Calculated properties

[transition-state theory on ωB97M-V//r²SCAN+rVV10] methyl-functionalized amorphous SiO2 (model of SiOCH) with 2.8 Si-CH3/nm² and 1.4 OH/nm², reaction O-H* + Ru(acac)2(CO)2 → O-Ru(acac)(CO)2* + Hacac (Ru(acac)2(CO)2 = bis(acetylacetonato)dicarbonylruthenium), 1.45 nm² cell, gas at 10 Pa (remark: r2SCAN+rVV10 missed its lab check on sticking probabilities; one patch of a glass that a learned potential made; the slab may have a lower form): log10[k(250 °C)/s⁻¹] for the adsorbed precursor state reacting = 0.8
[transition-state theory on optB88-vdW//r²SCAN+rVV10] clean Ru(0001) surface, reaction [C2F3O2]* + Ru(EtCp)2 → EtCp* + [C2F3O2]Ru(EtCp)* (Ru(EtCp)2 = bis(ethylcyclopentadienyl)ruthenium) at a full inhibitor layer of CF3COOH (bound by CF3COOH → C2O2F3* + ½ H2; 6.3 per nm²), less one molecule per cell,, 1.57 nm² cell, gas at 10 Pa (remark: not checked against measurements; from a constrained structure, not a true saddle; with estimated vibrations): log10[k(250 °C)/s⁻¹] for the adsorbed precursor state reacting = -41.1
[transition-state theory on rev-vdW-DF2//r²SCAN+rVV10] amorphous HfO2 surface with an OH density of 6.7 nm⁻², reaction Hf(NMe2)4 → HfC8H24N4(H)* (in which the surface's O-H bond parts, with what it took from the surface in brackets; Hf(NMe2)4 = tetrakis(dimethylamido)hafnium) at a full inhibitor layer of ethanol (bound by EtOH + OH* → C2H5O* + H2O; 5.9 per nm²), 1.19 nm² cell, gas at 10 Pa (remark: not checked against measurements; one patch of a glass that a learned potential made; with estimated vibrations): log10[k(250 °C)/s⁻¹] for the adsorbed precursor state reacting = -13.5
[transition-state theory on HSE06-D3(BJ)//r²SCAN+rVV10] a-Si3N4 surface bearing 4.3 NH2 groups and 4.3 NH groups per nm², reaction RuO4 → RuO4* (in which the surface's Si-N bond parts) at a full inhibitor layer of acetylacetone (enol) (bound by Hacac + NH2* → C5H7O2* + NH3; 3.4 per nm²), less one molecule per cell,, 1.16 nm² cell, gas at 10 Pa (remark: not checked against measurements; from a constrained structure, not a true saddle; its edge-sharing tetrahedra may be unusually reactive; one patch of a glass that a learned potential made; other bonds change too; the slab has a lower form; with estimated vibrations): log10[k(250 °C)/s⁻¹] for the adsorbed precursor state reacting = -18.4
[transition-state theory on rev-vdW-DF2//r²SCAN+rVV10] amorphous Al2O3 with 7.2 OH per nm², reaction O-H* + Mo(MeCp)(CO)2(NO) → O-Mo(CO)2(NO)* + MeCpH (Mo(MeCp)(CO)2(NO) = dicarbonyl(methylcyclopentadienyl)(nitrosyl)molybdenum) at a full inhibitor layer of (dimethylamino)trimethylsilane (bound by SiMe3(NMe2) + H* → SiC3H9* + C2H7N; 2.7 per nm²), less one molecule per cell,, 1.11 nm² cell, gas at 10 Pa (remark: not checked against measurements; an unconfirmed saddle; one patch of a glass that a learned potential made; the slab has a lower form; with estimated vibrations): log10[k(250 °C)/s⁻¹] for the adsorbed precursor state reacting = -1.8
[transition-state theory on rev-vdW-DF2//r²SCAN+rVV10] clean W(110) surface, reaction AlMe2(OiPr) → AlC4H10O* + CH3* (AlMe2(OiPr) = isopropoxodimethylaluminium) at a full inhibitor layer of bis(dimethylamino)dimethylsilane (bound by SiMe2(NMe2)2 → SiC4H12N* + C2H6N*; 1.3 per nm²), less one molecule per cell,, 1.48 nm² cell, gas at 10 Pa (remark: not checked against measurements; with estimated vibrations): log10[k(250 °C)/s⁻¹] for the adsorbed precursor state reacting = 12.4